{"compound": "In₂Cu₄TiMg", "space_group": "P4/mmm, #123", "method": "HSE06", "bulk modulus [GPa]": 101}
{"compound": "Ga₅Ba", "space_group": "P6/mmm, #191", "method": "PBEsol", "bulk modulus [GPa]": 47}